{"formula": "a free-standing (101) film of 3 cation layers cut from tetragonal (P42/nmc) ZrO2", "case": "indexed on a 3.6 × 3.6 × 5.2 Å cell, with 4 × (O replaced by 2 F) on each face per 45 Å² cell", "xc": "r2SCAN+rVV10", "remark": "not checked against measurements; it may have no barrier to the lower form; only metastable", "surface energy (mean of both faces, relative to the crystal and free HF and H2O at 0 K) [J/m2]": -0.74, "energy relative to the bulk monoclinic (P21/c) phase and free HF and H2O at 0 K [meV per cation]": -289.2, "energy change from the bare film (per O replaced by 2 F, taking up HF and giving off H2O, negative if favorable) [eV]": -1.552, "energy above the lowest structure found for this film [meV per cation]": 131, "magnitude of the difference between its faces' vacuum levels [eV]": 0.00, "change in ionisation energy from the bare film (from the bulk band edge, mean of both faces) [eV]": 2.69}
{"formula": "unsupported monoclinic θ-Al₂O₃(001) film (C2/m, 6 cation layers)", "case": "indexed on a 11.8 × 2.9 × 5.6 Å cell, 2×1 cell, with 2 NH3 taken up on each face per 34 Å² cell", "xc": "PBEsol on r2SCAN+rVV10 geometries", "remark": "not checked against measurements", "surface energy (mean of both faces, relative to the crystal and free NH3 at 0 K) [J/m2]": 0.38, "energy relative to the bulk α (corundum, R-3c) phase and free NH3 at 0 K [meV per cation]": 161.3, "energy of the crystal that it was cut from relative to the bulk α (corundum, R-3c) phase [meV per cation]": 94.7, "energy change from the bare film (per NH3 taken up, negative if favorable) [eV]": -2.110}
{"formula": "a free-standing (110) film of 4 cation layers cut from polar orthorhombic (Pmn21) HfO2", "case": "indexed on a 3.4 × 5.1 × 3.8 Å cell, bare", "xc": "PBEsol on r2SCAN+rVV10 geometries", "remark": "not checked against measurements", "surface energy (mean of both faces) [J/m2]": 1.34, "energy relative to the bulk monoclinic (P21/c) phase [meV per cation]": 601.9, "energy of the crystal that it was cut from relative to the bulk monoclinic (P21/c) phase [meV per cation]": 115.1, "magnitude of the difference between its faces' vacuum levels [eV]": 0.00}
{"formula": "TiN", "sg": "Fm-3m", "case": "(335) surface, unreconstructed, vicinal to N-ended (111), lowest-energy edge termination in PBEsol at midway chemical potentials, whose least coordinated atom is N with 3 neighbours, with 0.33 fewer N atoms per period than the crystal and its terraces would have", "xc": "r2SCAN+rVV10 on rescaled PBEsol geometries", "remark": "not checked against measurements", "surface energy (chemical potentials midway between the pure elements' limits) [J/m2]": 3.07}
{"formula": "self-standing TiO₂(001) film of 4 cationic layers derived from the bulk brookite structure", "case": "indexed on a 9.2 × 5.4 × 5.1 Å cell, bare", "xc": "r2SCAN+rVV10", "remark": "not checked against measurements", "surface energy (mean of both faces) [J/m2]": 1.40, "magnitude of the difference between its faces' vacuum levels [eV]": 0.00}
{"formula": "M-phase (P21/c) Hf₀.₅Zr₀.₅O₂ (001) film with 2 layers of metal ions and vacuum on both sides", "case": "Hf and Zr in alternate planes, with 2 H2O taken up on each face per 27 Å² cell", "xc": "PBEsol on r2SCAN+rVV10 geometries", "remark": "the same calculation in r2SCAN+rVV10 missed its lab check", "surface energy (mean of both faces, relative to the crystal and free H2O at 0 K) [J/m2]": -0.12, "energy change from the bare film (per H2O taken up, negative if favorable) [eV]": -1.605}
{"formula": "NiAl", "sg": "Pm-3m", "case": "(210) surface, unreconstructed, vicinal to (110), second lowest-energy edge termination in PBEsol at midway chemical potentials, whose least coordinated atom is Ni with 8 neighbours, with 0.5 fewer Al atoms per period than the crystal and its terraces would have", "xc": "LDA on rescaled PBEsol geometries", "remark": "not checked against measurements", "surface energy (chemical potentials midway between the pure elements' limits) [J/m2]": 2.68}
{"formula": "free-standing (0001) film of 6 cation layers cut from layered hexagonal (P63/mmc) ZnO", "case": "indexed on a 3.4 × 3.4 × 4.4 Å cell, bare", "xc": "PBEsol on r2SCAN+rVV10 geometries", "remark": "not checked against measurements", "surface energy (mean of both faces) [J/m2]": 0.47, "energy relative to the bulk wurtzite (P63mc) phase [meV per cation]": 221.0, "energy of the crystal that it was cut from relative to the bulk wurtzite (P63mc) phase [meV per cation]": 122.7, "magnitude of the difference between its faces' vacuum levels [eV]": 0.01}
{"formula": "free-standing (0001) film of 6 cation layers cut from layered hexagonal (P63/mmc) AlN", "case": "indexed on a 3.3 × 3.3 × 4.1 Å cell, bare", "xc": "r2SCAN on r2SCAN+rVV10 geometries", "remark": "not checked against measurements", "surface energy (mean of both faces) [J/m2]": 0.96, "energy relative to the bulk wurtzite (P63mc) phase [meV per cation]": 409.3, "energy of the crystal that it was cut from relative to the bulk wurtzite (P63mc) phase [meV per cation]": 221.8, "magnitude of the difference between its faces' vacuum levels [eV]": 0.00}